DFT results

B20 CoSi (space group P2_13, #198), (001) in-plane biaxial strain of +1%; GGA-PBE; min. optical phonon freq. at Γ (imag. as negative): 179.5 cm-1
Ge5N8Si (space group I-4, #82), +2.25% shear deformation between [100] and [001]; r²SCAN; min. optical phonon freq. at Γ (imag. as negative): 162.1 cm-1; one-third of the trace of the high-frequency dielectric tensor: 5.134; long-wavelength index of refraction (isotropic average): 2.266
AlNTi3 (space group Pm-3m, #221), uniaxial [110] strain of +1%; LDA; min. optical phonon freq. at Γ (imag. as negative): 179.3 cm-1
PbMg2SeTe2 (space group Cm), on the lattice of PbCd2SeTe2; GGA-PBEsol; min. optical phonon freq. at Γ (imag. as negative): 17.37 cm-1; one-third of the trace of the high-frequency dielectric tensor: 7.230; long-wavelength index of refraction (isotropic average): 2.689